r²SCAN gives Cs$_2$KRbTe$_6$ (#8) an energy relative to the composition-weighted average of CsRbTe$_3$ and CsKTe$_3$ in their Cmc21 forms of 0.635 meV/atom.